DFT results

When PdAg2Mg6 (space group P-3m1) is calculated with PBEsol, the DOS near E_F (about ±0.2 eV) is 0.304 states/eV per atom, the Voigt–Reuss–Hill shear modulus is 24.16 GPa, the aggregate Young's modulus Y (VRH) is 63.90 GPa, the C11 is 113.8 GPa, the C12 is 52.29 GPa and the C13 is 18.45 GPa.
When InZnHf (space group P6_3/mmc) is calculated with r2SCAN+SOC, the DOS near E_F (about ±0.2 eV) is 0.352 states/eV per atom.
When AlAu2Mg (space group Fm-3m) is calculated with HSE06, the DOS near E_F (about ±0.2 eV) is 0.211 states/eV per atom and the average v_F is 16.13 10⁵ m/s.
We ran SCC-DFTB (tight binding) on 3C-elemental silver (under biaxial strain of +3% in the (111) plane, other dimensions fixed) and found that its DOS near E_F (about ±0.2 eV) is 0.352 states/eV per atom, its average v_F is 11.44 10⁵ m/s, its E_strained − E_unstrained is 23.56 meV per atom and its ⟨σ_∥⟩ (tension positive) is 6.151 GPa.
We ran OFR2 on In7Sn2 (space group P-31m) (remark: doubtful) and found that its DOS near E_F (about ±0.2 eV) is 0.451 states/eV per atom.
We ran r2SCAN on ZrTiIr6 (space group P4/mmm) and found that its DOS near E_F (about ±0.2 eV) is 0.679 states/eV per atom.
We ran rev-vdW-DF2 on Rh2IrHf (space group P4/mmm) (remark: doubtful: the average over energy may be far from the value at the Fermi level itself, and can even change the other way) and found that its DOS near E_F (about ±0.2 eV) is 0.850 states/eV per atom.
When V2MoC2 (space group R-3m) is calculated with OFR2, the DOS near E_F (about ±0.2 eV) is 0.747 states/eV per atom.